1. Ti3AlC (P4/mbm): r2SCAN density 4.19 g/cm³, energy above competing phases -10 meV/atom, cohesive energy 5.72 eV/atom, states at Fermi level 0.54 per eV per atom
2. RuZr3O (Pnma, orthorhombic): r2SCAN density 7.73 g/cm³, energy above competing phases 50 meV/atom, cohesive energy 6.67 eV/atom, states at Fermi level 0.51 per eV per atom
3. hexagonal tungsten disilicide: r2SCAN density 9.96 g/cm³, energy above competing phases 72 meV/atom, cohesive energy 6.01 eV/atom [observed: density = 10.12 g/cm³ (CrSi2 type (C40), X-ray density)]
4. dolomite-type barium titanium borate: r2SCAN density 4.18 g/cm³, energy above competing phases -8 meV/atom, cohesive energy 6.67 eV/atom
5. Cr2ScTlO8 (P-3m1, trigonal): r²SCAN+U density 3.99 g/cm³, energy above competing phases -36 meV/atom
6. GdLa3O (Pm-3m, cubic): r2SCAN density 6.94 g/cm³, cohesive energy 4.96 eV/atom, states at Fermi level 0.79 per eV per atom
7. W2VTi (Immm, orthorhombic): r2SCAN density 12.59 g/cm³, energy above competing phases 41 meV/atom, cohesive energy 6.35 eV/atom, states at Fermi level 0.97 per eV per atom
8. Zn4Ba3 (Immm, orthorhombic): r2SCAN density 4.84 g/cm³, energy above competing phases 32 meV/atom, cohesive energy 1.89 eV/atom, states at Fermi level 0.75 per eV per atom
9. Cd2ZnTe3 (Cc): r²SCAN+rVV10 density 5.76 g/cm³, energy above competing phases 4 meV/atom, cohesive energy 2.48 eV/atom